DFT results

[SCAN] phenacite (Be2SiO4): energy of formation = -3.05 eV per atom [measured: formation enthalpy -2143.1 kJ/mol (phenakite, 298 K)]